At the r2SCAN+rVV10 level, amorphous Ga52In48 oxide (remark: a learned potential made the glass) shows a volumetric mass density of 6.065 g/cm^3, a tensile modulus of 108 GPa, a cation coordination number (mean) of 5.10, a mean bond length of 2.033 Å and an energy of formation of -1.90 eV per atom.